| crystal | symmetry | system | functional | remark | result |
|---|---|---|---|---|---|
| Pt4AgTe8 | I-4m2 | Cl substituting for Te (4-fold site), 1 in 16 | LAK | - | density of states within about 0.4 eV of the Fermi level 0.349 states/eV per atom |
| tetragonal LaCu$_2$GeSi | I4mm | As incorporated on the Si sublattice, 1 in 5 | N12 | - | density of states within about 0.4 eV of the Fermi level 0.275 states/eV per atom |
| Co2Ag2Cu | C2/m | (001) surface, 11.0 Å film | DFT (r2SCAN) | - | density of states within about 0.2 eV of the Fermi level 0.526 states/eV per atom; spin polarisation near the Fermi level -51.18 %; largest spin moment on one atom 2.011 μB |
| Ti2InAl | P4/mmm | - | HISS | - | bulk modulus 119 GPa |
| monoclinic Mg$_2$GaAl$_2$ | P2/m | - | DFT-PBEsol | - | lowest optical phonon at the zone centre (negative if imaginary) 69.85 cm⁻¹ |
| InGa2Al2P5 | Cm | - | DFT-PBEsol | - | bulk modulus 82 GPa |
| hexagonal Zr$_3$IrNi$_2$Zn$_3$(10-10) surface | P-62m | 12.2 Å film | DFT (LDA) | doubtful: it includes the strain energy of another functional's geometry | surface energy 2.51 J/m2 |
| wurtzite indium monophosphide | - | Te incorporated on the In sublattice, 1 in 24 | AM05 | - | computed gap between filled and empty levels 0.059 eV |
| orthorhombic Ti$_3$Ir$_2$NiInAl$_2$ | Amm2 | neutral Ni on the Ir site, 27-atom cell, from the pure elements | rMS-RPBEl | doubtful: it includes the strain energy of another functional's geometry | defect formation energy 1.19 eV |
| Mg2MnCl6 | - | neutral Mn-on-Mg antisite in a sheet, 27-atom cell | vdW-DF | - | electron affinity 4.47 eV |
| hexagonal SrCuSb(11-20) surface | P6$_3$/mmc | 6.7 Å film | DFT-PBEsol | - | surface energy 0.92 J/m2 |
| Nb6Cu7 | R-3m | - | PET-MAD-S 1.6 (machine-learned potential) | without LO-TO splitting | top optical phonon 302 cm-1 |
| Ir3Zn7 | P-1 | Hg substituting for Zn (site 4 of 4), 1 in 21 | DFT (r2SCAN) | - | lattice constant a 3.889 Å; lattice constant b 5.308 Å; lattice constant c 7.148 Å; mean distance from the doped site to its 12 nearest neighbours 2.760 Å; change in volume per atom 1.700 % |
| YCo2P2 | P4/nmm | - | DFT-PBEsol | - | lowest optical phonon at the zone centre (negative if imaginary) 131.5 cm⁻¹ |
| orthorhombic ordered V$_3$Sn$_{0.25}$Ge$_{0.75}$ | Pmmm | - | DFT (r2SCAN) | - | density of states within about 0.4 eV of the Fermi level 1.159 states/eV per atom |
| hexagonal TiNiC | P-62m | neutral Ti on the Ni site, 27-atom cell, from the pure elements | DFT (r2SCAN) | - | defect formation energy 0.65 eV |